Simulation summary

ordered MoS0.5Se1.5, isolated sheet, +4% uniaxial strain along the shortest lattice vector / DFT (PBE) / transverse strain in the plane -1.008 %